Calculated properties

We ran HSE06 (relaxed in HSE06) on the N_O defect in amorphous InGaZnO4 (threefold O site in the pristine host, with Ga at 1.84 Å, Zn at 1.96 Å and In at 2.19 Å) (remark: a learned potential made the glass; not checked against measurements, and a related check on crystals missed; one site in one model; includes a lasting rearrangement of the glass) and found that its transition level ε(1+/0) measured down from the CBM is 1.25 eV, its transition level ε(0/1-) measured down from the CBM is 0.44 eV, its transition level ε(1+/1-) measured from the VBM is 1.79 eV, its transition level ε(1+/0) measured from the VBM is 1.38 eV and its transition level ε(0/1-) measured from the VBM is 2.19 eV.